Computed values

Within PET-OMAD-S (machine-learned potential), orthorhombic BaPt2CuAgAu [Cccm, No. 66] (m/n superlattice, m = 1, n = 1) is found to have a VRH shear modulus G of 41.21 GPa, an aggregate Young's modulus Y (VRH) of 109.5 GPa, a highest Γ-point phonon frequency of the simulation cell of 208.4 cm^-1, a Hill-averaged Poisson ratio of 0.329, a polycrystalline P-wave velocity of 3.555 km/s and a transverse sound velocity v_t of the polycrystalline aggregate of 1.796 km/s.
orthorhombic RuBC [Pmm2, No. 25] (m/n superlattice, m = 1, n = 1) was studied in MACE-MPA-0 (machine-learned potential), where its VRH shear modulus G equals 84.88 GPa, its aggregate Young's modulus Y (VRH) equals 234.4 GPa, its highest Γ-point phonon frequency of the simulation cell equals 707.7 cm^-1, its Hill-averaged Poisson ratio equals 0.381, its polycrystalline P-wave velocity equals 7.425 km/s and its transverse sound velocity v_t of the polycrystalline aggregate equals 3.257 km/s.